DFT results

With rev-vdW-DF2, we obtain for Os<sub>3</sub>(CO)<sub>10</sub>H<sub>2</sub> (solid) (P-1 phase, molecular solid, 2 formula units in each primitive cell) a shortest non-bonded Os...O distance between molecules of 3.77 Å.